Computed values

With r2SCAN meta-GGA, we obtain for the N_O defect in alpha-Al2O3 (defect charge -1, C2 point symmetry) a mean distance from N to 4 Al neighbours (for the defect's N) of 1.853 Å and a net spin moment of 0 μB.